Computed values

With r2SCAN with HSE06 band edges, we obtain for the K_Ba defect in monoclinic MgBa2Si2O7 (remark: further charges may be stable) a (0/-) charge transition level above the VBM of 1.49 eV and a (0/-) charge transition level below the CBM of 4.76 eV.